First-principles data

[r2SCAN+U] PtCoLa2O6 (space group R-3): DOS effective mass m_d* of the conduction band = 5.5 m_e, electron effective density of states (Nc) at 300 K = 3.2e+20 cm^-3, energy difference from the first conduction band to the next with the same spin = 0.15 eV, effective hole mass = 2.5 m_e, hole DOS effective mass = 3.0 m_e, VB effective density of states at 300 K = 1.3e+20 cm^-3
[DFT (r2SCAN)] Dy3Rh4Ge13 (space group Pm-3n): dysprosium 5d occupation number per atom = 2.2, centroid of the occupied Dy 5d PDOS (E_F = 0) = -3.59 eV, rhodium 4d occupation number per atom = 8.3, centroid of the occupied Rh 4d PDOS (E_F = 0) = -3.52 eV, germanium 4s occupation number per atom = 1.5, centroid of the occupied Ge 4s PDOS (E_F = 0) = -8.55 eV
[DFT (r2SCAN)] ZnCo2Si (space group Fm-3m): average partial charge on cobalt by Bader partitioning = -0.31 e, average partial charge on zinc by Bader partitioning = 0.37 e, average partial charge on silicon by Bader partitioning = 0.24 e
[DFT (r2SCAN)] Ga2Co3Gd (space group P6/mmm), Mössbauer signal from 155Gd nuclei: mean isomer shift δ with respect to a source in SmPd3 = 0.30 mm/s